Simulation summary

Q: What does DFT-HSE06 give for F_O–F_O in alpha-Al2O3 (R-3c) (charge -1, spin 1/2, about C1 symmetry, nucleus: O with 4 Al at 1.80 to 2.06 Å, 2.97 Å from the atom with the most spin) (remark: this charge is never the stable one)?
A: The ¹⁷O HFC principal value A_ii (lowest in magnitude) is -77.7 MHz, the ¹⁷O A-tensor eigenvalue of intermediate magnitude is -78.0 MHz, the ¹⁷O HFC principal value A_ii (greatest in magnitude) is -102 MHz and the core-polarisation term of the isotropic ¹⁷O HFCC is 5.03 MHz.

Q: What does harmonic transition-state theory on r²SCAN+rVV10//rev-vdW-DF2 give for Ti(CH3)Cl3* dissociation to Ti(CH3)Cl2* + Cl* on the (110) face of Al-terminated Al3Ti carrying 7.1 CH3 per nm² (in-plane cell area 1.4 nm²) (remark: the same calculation in rev-vdW-DF2 missed its lab check on clean surfaces' barriers; an adsorbed state may be short-lived; the layer has a lower arrangement that the search missed; the surface itself rearranges; the layer rearranges into a higher form than its reference, and a lower one may exist; the search may have missed a lower arrangement of the layer; the layer is metastable; a lower path may have been missed; only an estimate, as no saddle converged; may be too fast, as any rise to the separated fragments isn't counted)?
A: The log10 of the rate constant of the forward reaction in s⁻¹ at 200 °C is -6.2, the log10 of the rate constant of the forward reaction in s⁻¹ at 300 °C is -3.2 and the log10 of the rate constant of the forward reaction in s⁻¹ at 400 °C is -1.0.

Task: estimate the r²SCAN ΔSCF result for the nearest metal to an H on metal at an O vacancy holding one H (charge -1; with two electrons trapped on metals) in amorphous In-Ga-Zn oxide (In:Ga:Zn = 1:3:6) (remark: not checked against measurements; a learned potential made the glass; most sites may ionize in a larger cell; most sites are probably less stable than at charge +1).
Answer: site-to-site variation (1σ) in the Ga 2p core-level shift across the 11 sites where the atom in question is Ga 0.25 eV

Task: estimate the RPBE result for TiB2 (P6/mmm) (AlB2-type structure, in tension along [10-10], other stresses relaxed).
Answer: true tensile stress at 15% strain 50.6 GPa, true tensile stress at 16.2% strain 50.2 GPa and true tensile stress at 17.5% strain 49.0 GPa

Q: What does ωB97M-V/C-PCM//B3LYP-D4 give for the aqueous cleavage of the Si-Si bond of Si(NH2)3-SiH3 (a cluster model of silicon-rich nitride) by F⁻ (3 further explicit waters, etchant at 1 mol/L, associative path) (remark: this method missed its lab check)?
A: The relative Gibbs energy of the pre-reactive complex (25 °C, separated reactants as zero) is 44.6 kJ mol⁻¹, the ΔG‡(TS1) vs. separated reactants (Si–F formation, 25 °C) is 62.0 kJ mol⁻¹, the ΔG(INT1, adduct) at 25 °C relative to separated reactants is 47.2 kJ mol⁻¹, the Gibbs energy change from the separated reactants to transition state 2 (Si–Si bond scission) at 25 °C is 52.5 kJ mol⁻¹, the ΔG(separated reactants → Int2) at 25 °C, with the bond cleaved and a new substituent on the central atom is 25.8 kJ mol⁻¹ and the free energy of the third activated complex (H transfer) relative to the sum of the individual reactant free energies at 25 °C is 53.1 kJ mol⁻¹.

Q: What does DFT-r2SCAN give for a Ga atom (bonded to 4 O; 3.92 Å from the defect) at an O vacancy holding one H (charge -1; as H on metal; the missing O was bonded to 3 In and 1 Ga; nearest metals Ga at 1.5 Å, In at 2.4 Å, In at 2.4 Å, In at 2.5 Å and Ga at 3.6 Å) in non-crystalline In-Ga oxide of metal composition In:Ga = 1:1 (remark: not checked against measurements; a learned potential made the glass; it may ionize in a larger cell; metals trap two of the electrons, and in HSE06 such forms are almost never as stable as charge +1; without the cell's charged background, about 0.2 eV higher per unit of positive charge; with the core hole its sign may differ)?
A: The Ga 1s binding energy shift in the initial-state approximation, relative to the Ga mean in the pristine film is -0.10 eV and the ΔE_B(Ga 1s, initial state) with respect to the same site in the defect-free cell is -0.10 eV.

Q: What does HSE06 ΔSCF on r²SCAN geometries give for C on As's site next to Te on As's site in CuAu-I ordered InGaAs2 (P-4m2) (In and Ga in alternate (001) planes (the real alloy is mostly random), charge 0, atom: C with 2 Ga at 2.00 to 2.03 Å and 2 In at 2.26 Å, part of the defect) (remark: such values missed their lab check; one k-point can split like atoms by about 0.3 eV)?
A: The C 1s XPS chemical shift vs. C on the As site (q = -1) is 0.24 eV.

Task: estimate the HSE06 on r²SCAN geometries result for a Ga atom (bonded to 4 O at 1.81 to 1.90 Å) (the lower in coupling of 2 such) in non-crystalline In-Ga oxide of metal composition In:Ga = 1:2 (pristine structure from quench run 6) (remark: such values missed their lab check; a learned potential made the glass).
Answer: ⁷¹Ga quadrupole coupling C_Q (eQV_zz/h) -17.1 MHz